Calculated properties

Calculations on a sheet of In5Ga3Te2Se6 [Cm] (1 layer) with r2SCAN+D3(BJ) (remark: doubtful) yield a conduction band minimum below the vacuum level of 4.00 eV.

Calculations on the (10-10) surface of NiAs-type MgSe (10.0 Å thick film) with BEEF-vdW yield a conduction band minimum below the vacuum level of 4.36 eV.

With PBEsol, we obtain for the (110) surface of monoclinic Pb2Sn4S3Se3 [P2/m] (3.6 Å thick film) a conduction band minimum below the vacuum level of 4.15 eV.

Calculations on a thin film exposing the (100) face of BaCuSF (approximately 8 Å thick, with H on the outermost F sites) with PBEsol yield a conduction band minimum below the vacuum level of 2.04 eV.

Calculations on a two-dimensional (2D) nanosheet of TiMo4S8Se2 with r2SCAN (remark: doubtful) yield a conduction band minimum below the vacuum level of 5.79 eV.

Calculations on the (110) surface of tetragonal tin sulfide (SnS2) [I-42d] (8.1 Å thick film) with sX-LDA yield a conduction band minimum below the vacuum level of 4.94 eV. In the lab, SnS2 (P-3m1) shows an electron affinity of 4.16 eV (single crystal, 300 K, slight surface contamination, possible band bending, XPS and IPES).

Calculations on the (100) surface of tetragonal InAl4PSb4 [I-4] (19.2 Å thick film) with HSEsol yield a conduction band minimum below the vacuum level of 4.27 eV.

Calculations on the (001) surface of ZnO2 [Pa-3] (9.8 Å film) with r2SCAN yield a conduction band minimum below the vacuum level of 3.00 eV.

With MS0, we obtain for the (11-20) surface of rhombohedral HfTeH2 [R3m] (7.1 Å thick film) a conduction band minimum below the vacuum level of 3.79 eV.

With WC, we obtain for the (001) surface of cubic cadmium zirconium fluoride (CdZrF6) [Fm-3m] (4.2 Å thick film) a conduction band minimum below the vacuum level of 4.62 eV.

Calculations on a two-dimensional (2D) nanosheet of trigonal TeP2O6F2 [P-3] (2-layer) with HSE06+D3 yield a conduction band minimum below the vacuum level of 2.93 eV.

Calculations on the (100) surface of monoclinic indium gallium aluminum nitride (In2Ga2AlN5) [C2] (14.8 Å thick film) with MS1 yield a conduction band minimum below the vacuum level of 5.11 eV.

Calculations on the (100) surface of tetragonal radium beryllium phosphide (RaBe2P2) [I4/mmm] (9.4 Å thick film) with r2SCAN+D3(BJ)-ATM yield a conduction band minimum below the vacuum level of 3.49 eV.

With HISS, we obtain for the (100) surface of tetragonal silver mercury aluminum sulfide (AgHg2AlS4) [I-42m] (5.8 Å thick film) a conduction band minimum below the vacuum level of 3.86 eV.

Calculations on the (110) surface of Sr2Sn3O8 [C2/m] (11.1 Å film) with r2SCAN yield a conduction band minimum below the vacuum level of 3.11 eV.

With PBEsol, we obtain for a (110) film of HgZnS2 (about 8 Å thick (on the ordered crystal's own axes), with Se for the outermost S) a conduction band minimum below the vacuum level of 4.29 eV.

With HSE06, we obtain for the (100) surface of inverse perovskite Ba3GeO [Pnma] (15.1 Å thick film) a conduction band minimum below the vacuum level of 1.53 eV.

Calculations on the (101) surface of Hf4CoP [P4/mcc] (6.1 Å film) with PBEsol yield a conduction band minimum below the vacuum level of 3.70 eV.

Calculations on the (001) surface of orthorhombic lithium bismuth antimonide (Li9BiSb2) [Immm] (20.8 Å thick film) with HSE06 yield a conduction band minimum below the vacuum level of 2.88 eV.

Calculations on a thin film exposing the (11-20) face of barium titanium fluoride (BaTiF6) (approximately 7 Å thick, with Br on the outermost F sites) with HSE06 yield a conduction band minimum below the vacuum level of 4.79 eV.

Calculations on the (010) surface of SrS3 [Aea2] (4.0 Å film) with r2SCAN yield a conduction band minimum below the vacuum level of 3.03 eV.

Calculations on a two-dimensional (2D) nanosheet of monoclinic AsP [P21/m] (1 layer thick) with optB86b-vdW yield a conduction band minimum below the vacuum level of 4.19 eV.

With HSE06, we obtain for the (100) surface of tetragonal strontium silver telluride (SrAg2Te2) [I4/mmm] (8.4 Å thick film) a conduction band minimum below the vacuum level of 3.36 eV.

Calculations on the (111) surface of cubic cesium cerium iodide (Cs2CeI6) [Fm-3m] (20.3 Å thick film) with HSEsol yield a conduction band minimum below the vacuum level of 4.51 eV.